First-principles data

InRuAs [P-62m, hexagonal] was studied in DFT (PBEsol) (remark: doubtful: the cell is unstable against strain in DFT), where its elastic stiffness constant C11 equals 152.6 GPa, its elastic stiffness constant C12 equals 135.5 GPa, its elastic stiffness constant C13 equals 104.7 GPa, its elastic stiffness constant C33 equals 196.9 GPa and its elastic stiffness constant C44 equals -147.6 GPa.
LaCu₂BiO₂Te₂ [P4mm, tetragonal] was studied in r2SCAN meta-GGA, where its elastic stiffness constant C11 equals 140.8 GPa, its elastic stiffness constant C12 equals 43.39 GPa, its elastic stiffness constant C13 equals 50.12 GPa, its elastic stiffness constant C33 equals 89.76 GPa and its elastic stiffness constant C44 equals -114.7 GPa.
SrGeP₂ [I-42d, tetragonal] was studied in SevenNet-0+D3(BJ) (machine-learned potential) (remark: doubtful: it relaxed to a cell whose proportions differ from the given one's by over 8%), where its elastic stiffness constant C11 equals 116.2 GPa, its elastic stiffness constant C12 equals 71.70 GPa, its elastic stiffness constant C13 equals 38.67 GPa, its elastic stiffness constant C33 equals 38.46 GPa and its elastic stiffness constant C44 equals 8.80 GPa.
Within rev-vdW-DF2, Ir₂AlSi [Fm-3m, cubic] (remark: doubtful: the cell is unstable against strain in DFT) is found to have an elastic stiffness constant C11 of 115.1 GPa, an elastic stiffness constant C12 of 294.1 GPa and an elastic stiffness constant C44 of 78.08 GPa.
Within HSE06 hybrid DFT, PtCuAgSb [F-43m, cubic] (remark: doubtful: the cell is unstable against strain in DFT) is found to have an elastic stiffness constant C11 of 113.6 GPa, an elastic stiffness constant C12 of 129.8 GPa and an elastic stiffness constant C44 of 34.68 GPa.
Within MACE-MPA-0 (machine-learned potential), LaHf₂NbO₈ [I-4, tetragonal] (remark: doubtful: the cell is unstable against strain in DFT) is found to have an elastic stiffness constant C11 of 247.6 GPa, an elastic stiffness constant C12 of 103.3 GPa, an elastic stiffness constant C13 of 95.67 GPa, an elastic stiffness constant C33 of 219.0 GPa and an elastic stiffness constant C44 of 15.11 GPa.
KAlS₂ [P-4m2, tetragonal] was studied in GAM (remark: doubtful: the cell is unstable against strain in DFT), where its elastic stiffness constant C11 equals 85.99 GPa, its elastic stiffness constant C12 equals 3.96 GPa, its elastic stiffness constant C13 equals 25.02 GPa, its elastic stiffness constant C33 equals 86.51 GPa and its elastic stiffness constant C44 equals -16.76 GPa.
Within PET-OMat-S (machine-learned potential), Cd₃Ga₂ [P-3m1, trigonal] is found to have an elastic stiffness constant C11 of 34.25 GPa, an elastic stiffness constant C12 of 31.89 GPa, an elastic stiffness constant C13 of 29.78 GPa, an elastic stiffness constant C33 of 41.93 GPa and an elastic stiffness constant C44 of -1.74 GPa.
Within PET-OMat-S (machine-learned potential), TaRhAgCu [F-43m, cubic] (remark: doubtful: the cell is unstable against strain in DFT) is found to have an elastic stiffness constant C11 of 146.4 GPa, an elastic stiffness constant C12 of 188.8 GPa and an elastic stiffness constant C44 of 57.57 GPa.
Within PET-MAD-S 1.6 (machine-learned potential), Au2CuPd2Sn [R3m] is found to have an elastic stiffness constant C11 of 147.2 GPa, an elastic stiffness constant C12 of 137.0 GPa, an elastic stiffness constant C13 of 98.62 GPa, an elastic stiffness constant C33 of 125.0 GPa and an elastic stiffness constant C44 of 11.80 GPa.
Within MACE-MPA-0 (machine-learned potential), Ni₂AuCu₃ [P4/mmm, tetragonal] is found to have an elastic stiffness constant C11 of 143.5 GPa, an elastic stiffness constant C12 of 161.8 GPa, an elastic stiffness constant C13 of 144.4 GPa, an elastic stiffness constant C33 of 172.2 GPa and an elastic stiffness constant C44 of 93.44 GPa.
Within DFT (PBEsol), ZnPb₃S₃Se [R3m, rhombohedral] (remark: doubtful: the cell is unstable against strain in DFT) is found to have an elastic stiffness constant C11 of 66.61 GPa, an elastic stiffness constant C12 of 71.73 GPa, an elastic stiffness constant C13 of 52.03 GPa, an elastic stiffness constant C33 of 96.86 GPa and an elastic stiffness constant C44 of 29.24 GPa.